{"formula": "V2CrGaO6", "sg": "R3", "xc": "r2SCAN+U", "theoretical density [g cm⁻³]": 5.33}
{"formula": "S3O5F6", "sg": "P1", "xc": "r2SCAN+D4", "theoretical density [g cm⁻³]": 2.44}
{"formula": "AlGaCu2Se4", "sg": "I-42m", "xc": "r2SCAN", "theoretical density [g cm⁻³]": 5.17, "formation energy with respect to competing phases [meV atom⁻¹]": 13, "cohesive energy per atom [eV atom⁻¹]": 3.69}
{"formula": "CrScCs2F6", "sg": "Fm-3m", "xc": "r2SCAN+U", "theoretical density [g cm⁻³]": 4.50, "formation energy with respect to competing phases [meV atom⁻¹]": 165}
{"formula": "MnCoO2", "sg": "Pna2_1", "xc": "r2SCAN+U", "theoretical density [g cm⁻³]": 4.80}
{"formula": "Nb2MnTeS3", "sg": "Cc", "xc": "r2SCAN+rVV10", "theoretical density [g cm⁻³]": 5.65, "cohesive energy per atom [eV atom⁻¹]": 5.18}
{"formula": "AuCaF5", "sg": "P-1", "xc": "r2SCAN", "theoretical density [g cm⁻³]": 4.64, "cohesive energy per atom [eV atom⁻¹]": 3.89}
{"formula": "RuCoF8", "sg": "C2/m", "xc": "r2SCAN", "theoretical density [g cm⁻³]": 4.09, "cohesive energy per atom [eV atom⁻¹]": 3.73}
{"formula": "IrCo2V5", "sg": "P-4m2", "xc": "r2SCAN", "theoretical density [g cm⁻³]": 9.38, "cohesive energy per atom [eV atom⁻¹]": 5.26, "density of states at the Fermi level [per eV per atom]": 0.87}
{"formula": "Cd2MgTh", "sg": "Fm-3m", "xc": "r2SCAN", "theoretical density [g cm⁻³]": 8.02, "formation energy with respect to competing phases [meV atom⁻¹]": 19, "cohesive energy per atom [eV atom⁻¹]": 2.60, "density of states at the Fermi level [per eV per atom]": 0.36}
{"formula": "CuK3F6", "sg": "P2_1/c", "xc": "r2SCAN", "theoretical density [g cm⁻³]": 3.07, "formation energy with respect to competing phases [meV atom⁻¹]": -28, "cohesive energy per atom [eV atom⁻¹]": 3.74}
{"formula": "Ti3ScCl8", "sg": "P2", "xc": "r2SCAN+U+rVV10", "theoretical density [g cm⁻³]": 2.89, "formation energy with respect to competing phases [meV atom⁻¹]": 38}
{"formula": "ZnBaSe2", "sg": "Pnma", "xc": "r2SCAN+rVV10", "theoretical density [g cm⁻³]": 5.39, "cohesive energy per atom [eV atom⁻¹]": 3.91}
{"formula": "Ga2HgZrLu", "sg": "Pmc2_1", "xc": "PBE", "theoretical density [g cm⁻³]": 9.84, "formation energy with respect to competing phases [meV atom⁻¹]": 55, "cohesive energy per atom [eV atom⁻¹]": 3.64, "density of states at the Fermi level [per eV per atom]": 0.55}
{"formula": "IrTeCl", "sg": "P63mc", "xc": "r2SCAN+D4", "theoretical density [g cm⁻³]": 8.19, "formation energy with respect to competing phases [meV atom⁻¹]": 53}
{"formula": "CuMgP", "sg": "Pnma", "xc": "r2SCAN", "theoretical density [g cm⁻³]": 4.48, "formation energy with respect to competing phases [meV atom⁻¹]": -15, "cohesive energy per atom [eV atom⁻¹]": 3.51}
{"formula": "RbKTbNbO5", "sg": "P4/nmm", "xc": "r2SCAN", "theoretical density [g cm⁻³]": 5.16, "formation energy with respect to competing phases [meV atom⁻¹]": 29}
{"formula": "Mo2Pa2O11", "sg": "Cmm2", "xc": "r2SCAN", "theoretical density [g cm⁻³]": 3.95, "formation energy with respect to competing phases [meV atom⁻¹]": 63, "cohesive energy per atom [eV atom⁻¹]": 6.49}
{"formula": "BiPbNiMn", "sg": "P3m1", "xc": "r2SCAN+rVV10", "theoretical density [g cm⁻³]": 10.52, "formation energy with respect to competing phases [meV atom⁻¹]": 164, "cohesive energy per atom [eV atom⁻¹]": 3.49, "density of states at the Fermi level [per eV per atom]": 0.41}
{"formula": "half-Heusler RhThSb", "xc": "optB86b-vdW", "theoretical density [g cm⁻³]": 10.15, "formation energy with respect to competing phases [meV atom⁻¹]": -50}
{"formula": "Ti9Ge", "sg": "Amm2", "xc": "r2SCAN", "theoretical density [g cm⁻³]": 4.98, "formation energy with respect to competing phases [meV atom⁻¹]": 59, "cohesive energy per atom [eV atom⁻¹]": 4.74, "density of states at the Fermi level [per eV per atom]": 0.95}
{"formula": "IrMo3Zr2", "sg": "P6_3/mmc", "xc": "r2SCAN", "theoretical density [g cm⁻³]": 10.34, "formation energy with respect to competing phases [meV atom⁻¹]": 26, "cohesive energy per atom [eV atom⁻¹]": 6.26, "density of states at the Fermi level [per eV per atom]": 0.84}
{"formula": "PtAg2Cl6", "sg": "R-3", "xc": "optB86b-vdW", "theoretical density [g cm⁻³]": 5.12, "formation energy with respect to competing phases [meV atom⁻¹]": -60}
{"formula": "VPt3O8", "sg": "P-3m1", "xc": "r2SCAN", "theoretical density [g cm⁻³]": 8.76, "formation energy with respect to competing phases [meV atom⁻¹]": 171, "cohesive energy per atom [eV atom⁻¹]": 4.69, "density of states at the Fermi level [per eV per atom]": 0.08}